Calculated properties

## Ag3PbBr2F6 in C2/m
r2SCAN results
electrons per atom (filled shells, Br 4p): 5.4
band centre from the Fermi level (filled shells, Br 4p): -2.37 eV
electrons per atom (filled shells, F 2p): 5.6
band centre from the Fermi level (filled shells, F 2p): -3.84 eV

## Ta$_2$Se$_3$ in C2/m
r2SCAN results
electrons per atom (filled shells, Ta 5d): 4.0
band centre from the Fermi level (filled shells, Ta 5d): -3.02 eV
electrons per atom (filled shells, Se 4p): 4.4
band centre from the Fermi level (filled shells, Se 4p): -4.07 eV

## CeRuIn5 in P4/mmm
r2SCAN results
electrons per atom (filled shells, Ce 5d): 2.6
band centre from the Fermi level (filled shells, Ce 5d): -2.24 eV
electrons per atom (filled shells, Ce 4f): 1.1
band centre from the Fermi level (filled shells, Ce 4f): -0.47 eV
electrons per atom (filled shells, Ru 4d): 7.6
band centre from the Fermi level (filled shells, Ru 4d): -1.73 eV

## YbMg$_2$Sb$_2$ in P$\bar{3}$m1
r2SCAN+rVV10 results
electrons per atom (filled shells, Yb 5d): 1.7
electrons per atom (filled shells, Yb 4f): 13.9
band centre from the Fermi level (filled shells, Yb 4f): -0.18 eV
electrons per atom (filled shells, Sb 5s): 1.6
band centre from the Fermi level (filled shells, Sb 5s): -10.11 eV
electrons per atom (filled shells, Sb 5p): 4.5